Computed values

Within HSE06 on r²SCAN geometries, BAs (space group F-43m, cubic) (under equibiaxial tensile strain in the (100) plane, relaxed along the normal) (remark: not checked against measurements) is found to have an ideal biaxial strength (estimated at r2SCAN's peak strain) of 31.4 GPa.